Task: estimate the r2SCAN with a full core hole result for an O atom (neighbours Ga at 1.84 Å (which has 4 O), In at 2.20 Å (6 O), In at 2.32 Å (6 O), In at 2.40 Å (5 O)) in amorphous In-Ga-Zn oxide (In:Ga:Zn = 2:2:1) (defect-free, quenched sample 3, 1 eV broadening, energy scale calibrated to ZnO's measured peak) (remark: not checked against measurements; a learned potential made the glass).
Answer: peak cross-section of the O K-edge absorption (1st of 3 peaks) 1.12 Mb, peak cross-section of the O K-edge absorption (2nd of 3 peaks) 1.07 Mb and peak cross-section of the O K-edge absorption (3rd of 3 peaks) 0.32 Mb

Task: estimate the harmonic transition-state theory on rev-vdW-DF2 result for the reaction NbCp(CO)4* → Nb(CO)4* + (Cp)* on Si-terminated NbSi2(10-12) (remark: this method missed its lab check on barriers; the barrier may be far too high, as the path may not begin at the reactant's lowest pose).
Answer: log10 of the forward rate constant in s⁻¹ (200 °C) 1.5, log10 of the forward rate constant in s⁻¹ (300 °C) 3.6, log10 of the forward rate constant in s⁻¹ (400 °C) 5.0 and log10 of the reaction probability per collision from the gas (300 °C) -2.3

Task: estimate the optB88-vdW//r2SCAN+rVV10 result for RuO4 adsorbed on a full inhibitor layer of butylamine (bound by BuNH2 → C4H11N*; 1.7 per nm²), less one molecule per cell, on amorphous Si$_{3}$N$_{4}$ film surface with NH$_{2}$ and NH site densities of 4.3 and 4.3 nm⁻², respectively (1.16 nm² cell) (remark: not checked against measurements; a better pose may have been missed; one patch of a glass that a learned potential made; the adsorbed precursor is ionized, so this holds only at about one per cell; the slab has a lower form).
Answer: molecular adsorption energy (negative if bound) -1.02 eV

Q: What does ωB97M-V/SMD//B3LYP-D4 give for the first intermediate in the aqueous cleavage of the Si-N bond of Si(CH3)(NH2)2-NHSiH3 (a cluster model of SiCN) by water (3 further explicit waters, in pure water, associative path; at this point: adduct)?
A: The Si-N Wiberg bond order (bond to the leaving group) is 0.75, the intrinsic atomic orbital charge on the central Si is 1.67 e, the intrinsic atomic orbital charge on the leaving N is -1.17 e and the Si-O Wiberg bond order (new bond) is 0.56.

Q: What does rev-vdW-DF2 give for N_Ti in TiSi$_{2}$(131) (C54 phase, Si/Ti termination, site depth 2.8 Å) (axes a < b < c, N relaxes off the site)?
A: The height of N above the clean surface's top atoms is -2.46 Å, the displacement of N from the lattice site is 1.47 Å, the distance from N to the nearest Si is 1.77 Å, the distance from N to the nearest Ti is 1.97 Å, the Bader charge of N is -1.94 e and the largest displacement of a host atom is 0.44 Å.

Q: What does HISS give for vacant O site in amorphous In–Zn oxide (In:Zn = 1:5) (150-atom sample no. 4) (remark: a learned potential made the glass; not checked against measurements; corrected for the glass's own relaxation)?
A: The transition level below conduction band (+2/0, between each charge's most stable site) is -0.23 eV.

Task: estimate the r2SCAN with semicore states result for an O atom (bonded to 2 In and 2 Zn at 2.03 to 2.12 Å) in amorphous multicomponent oxide with In, Ga and Zn cations in a mole ratio of 1:1:2 (defect-free, quenched sample 6) (remark: such values missed their lab check; a learned potential made the glass).
Answer: quadrupole coupling C_Q of ¹⁷O -3.21 MHz

Q: What does PBEsol give for the band of the rock of NH2 bonded to Hf and N (mixed with the twist of NH2 bonded to Hf and N; one mode per cell) at the reacting site after the step O-HfCl3* + N2H4 → O-HfCl2(NHNH2)* + HCl (earlier: HfCl4 binds at O-H and loses Cl as HCl) on low-cristobalite SiO$_{2}$(101) (single-silanol coverage: 4.9 nm⁻²) (1.6 nm² cell) (remark: not checked against measurements; the product may have lower forms)?
A: The infrared intensity (per cell, field normal to the surface) is 1.2 km/mol.

Q: What does LC-ωPBE-D3(BJ)/SMD//B3LYP-D4 give for the wet-etch step in which aqueous HF cleaves the Si-H bond of SiGe (modeled as the cluster SiH(GeH$_{3}$)$_{2}$-H) (3 further explicit waters, etchant at 1 mol/L, associative path) (remark: this method missed its lab check)?
A: The Gibbs energy of the reactant complex relative to the separated reactants (25 °C) is 26.9 kJ/mol, the Gibbs energy of the intermediate relative to the separated reactants (adduct, 25 °C) is 80.8 kJ/mol, the Gibbs energy of the second transition state relative to the separated reactants (Si-H breaks and H transfer, 25 °C) is 88.7 kJ/mol and the Gibbs energy of the product complex relative to the separated reactants (25 °C) is -29.1 kJ/mol.

Q: What does rev-vdW-DF2 give for one As atom replacing one Si atom 4.5 Å under the Si-terminated (111) face of CoSi$_{2}$ (remark: this method missed its lab check on pure metals; the thin clean slab is slightly more stable with its upper planes slid)?
A: The substitution energy (As taken from gaseous AsH3 minus 3/2 H2, Si returned to solid Si) is -0.03 eV and the segregation energy (from the like site 6.1 Å deep, negative if this site is favored) is 0.01 eV.

Task: estimate the ωB97M(2) with measured sublimation enthalpies result for the reaction CoCp(CO)2(g) + 5/2 H2(g) → Co(s) + CH3CHCH2(g) + C2H4(g) + 2 CO(g) (remark: the same calculation in ωB97M-V missed its lab check).
Answer: reaction enthalpy at 298 K 2.28 eV

Q: What does LDA give for polar orthorhombic (Pca21) ZrO2 with Sr on 3.12% of the cation sites and compensating vacancies on 1.56% of the O sites (clamped to the polar phase's (111) plane at -2% biaxial strain, in its own lowest orientation, one quasi-random Zr31SrO63 cell) (remark: not checked against measurements)?
A: The calculated band gap (counting any defect levels) is 3.5 eV.

Task: estimate the r2SCAN-D4/SMD//B3LYP-D4 result for the aqueous cleavage of the Si-O bond of Si(CH3)-O at a corner of the cage Si4O6, whose other corners bear H (a cluster model of a low-k organosilicate) by HF with H3O⁺ (3 further explicit waters, etchant at 1 mol/L, its parts already together, associative path) (remark: this method missed its lab check; in ωB97M-V/SMD it lies below a neighboring minimum, so is no barrier from that side).
Answer: Gibbs energy of the first transition state relative to the separated reactants (Si-F forms and 2 H transfers, 25 °C) 64.3 kJ/mol

Task: estimate the r2SCAN ΔSCF result for Ga on Sn's site next to a vacancy of O in rutile SnO2 in P42/mnm (charge +1, atom: Sn with 5 O at 1.97 to 2.04 Å, 2.3 Å from the defect) (remark: such values missed their lab check, which had only other elements).
Answer: core-level Sn 3d binding-energy shift (relative to the perfect crystal) 0.88 eV, initial-state part of the Sn 3d shift (relative to the perfect crystal) 0.97 eV and final-state (screening) part of the Sn 3d shift (relative to the perfect crystal) -0.09 eV

Task: estimate the ωB97M-V/SMD//B3LYP-D4 result for the Si-N bond-breaking reaction in wet etching of silicon nitride by aqueous F⁻ (cluster model Si(OH)F$_{2}$-NHSiH$_{3}$) (3 further explicit waters, etchant at 1 mol/L, associative path) (remark: this method missed its lab check).
Answer: electronic energy of the third intermediate relative to the separated reactants (adduct) -103.4 kJ/mol, electronic energy of the fourth transition state relative to the separated reactants (Si-N breaks) -83.8 kJ/mol and electronic energy of the product complex relative to the separated reactants -113.8 kJ/mol

Task: estimate the DD-PBE0 result for F on O's site in amorphous InGaZnO4 (at an O site originally bonded to Ga at 1.84 Å, Ga at 1.88 Å, Zn at 2.03 Å) (remark: a learned potential made the glass; not checked against measurements; one site in one model; includes a lasting rearrangement of the glass).
Answer: transition level below conduction band (+1/-1) -0.73 eV